Calculated properties

| Compound | Symmetry | Method | Remark | Result |
|---|---|---|---|---|
| Lu6Ga2N | Fm-3m, #225 | MACE-MPA-0 (machine-learned potential) | - | G_Hill 32.86 GPa; Young's modulus (Voigt–Reuss–Hill average) 83.37 GPa; C11 95.42 GPa; C12 42.31 GPa; C44 37.89 GPa; ν_H 0.269 |
| MnFeCo3Pd3 | P4mm, #99 | MACE-MPA-0 (machine-learned potential) | - | G_Hill 65.70 GPa; Young's modulus (Voigt–Reuss–Hill average) 173.2 GPa; C11 203.3 GPa; C12 123.4 GPa; C13 140.1 GPa; C33 215.4 GPa |
| MgSc3O | Pm-3m, #221 | SevenNet-0 (machine-learned potential) | - | G_Hill 63.81 GPa; Young's modulus (Voigt–Reuss–Hill average) 166.8 GPa; C11 241.8 GPa; C12 95.25 GPa; C44 58.17 GPa; ν_H 0.307 |
| TiPt2Al | P4/mmm, #123 | HSE12 | doubtful: differences from other cells or methods may come from unequal k-meshes, smearings or other settings | G_Hill 96.33 GPa; Young's modulus (Voigt–Reuss–Hill average) 251.6 GPa; C11 354.8 GPa; C12 119.0 GPa; C13 170.9 GPa; C33 316.0 GPa |